Si(100)-(2×1) passivated with one H per dimer atom (two per dimer), etch step (*Si)SiF3 → *SiF + SiF2(g) (SiF2 leaving; once the site has reacted with 2 HF), 1.18 nm² supercell by rev-vdW-DF2//r²SCAN+rVV10 (remark: r2SCAN+rVV10 missed its lab check on barriers) → forward activation energy 1.91 eV, reverse reaction barrier with the products still adsorbed 0.39 eV, effective barrier including desorption, defined as the largest rise from any state to a later state 1.91 eV
methylated amorphous SiO2 (a model of SiOCH), with 2.8 Si-CH3 and 1.4 OH per nm², carrying the product of C-H* + RuO4 → C-(RuO4·H)*, reaction RuO2(OH)(μ-O)* + H2 → RuHO(OH)2(μ-O)*, surface cell area 1.45 nm² by r²SCAN+rVV10 (remark: not checked against measurements; one patch of a glass that a learned potential made; the slab may have a lower form) → activation energy from the adsorbed state 1.11 eV, energy of the transition state with respect to the separated reactants 1.03 eV, reaction energy before product desorption, relative to the separated reactants -0.86 eV
aminated monoclinic HfO2(001), with 3.8 bridging NH2 and 3.8 bridging OH per nm², reaction N-H* + MoO2Cl2 → N-MoO2Cl* + HCl (first ligand exchange), 1.06 nm² supercell by RPBE//r²SCAN+rVV10 (remark: r2SCAN+rVV10 missed its lab check on barriers; a higher saddle may lie on the way; a lower path may exist) → activation barrier relative to the adsorbed state 1.25 eV, ETS − E(separated reactants) 1.20 eV, reverse barrier relative to an intermediate state 0.61 eV, energetic span of the reaction path, desorption included (largest rise from any state to a later one) 1.25 eV
(0001) face of beta-Si3N4 carrying 6.0 NH2 and 6.0 NH groups per square nanometer, etch step (*N)2(*NH)Sn(NH2) + HF(g) + H2O(g) → (*N)2(*NH)SnF + H2O(g) + NH3(g) (HF replacing NH2, with H2O as the proton's relay; Sn in place of the reacting Si atom), cell area 1.50 nm² by HSE06-D3(BJ)//r²SCAN+rVV10 (remark: r2SCAN+rVV10 missed its lab check on barriers) → activation barrier (from an intermediate) 0.39 eV, energy of the transition state with respect to the infinitely separated reactants -0.96 eV, backward barrier from a reaction intermediate 0.53 eV, overall reaction barrier, taken as the greatest climb from any state to a later one on the energy profile including desorption 0.93 eV
clean (2×1)-reconstructed Si0.5Ge0.5(001), reaction BH3(g) → BH2* + H* (dissociative adsorption) at the two atoms of one dimer (bare Si and bare Si), 2.46 nm² supercell by RPBE//r²SCAN+rVV10 (remark: r2SCAN+rVV10 missed its lab check on barriers; one random arrangement of the alloy) → activation barrier relative to the adsorbed state 0.10 eV, ETS − E(separated reactants) -1.49 eV, reverse barrier 0.03 eV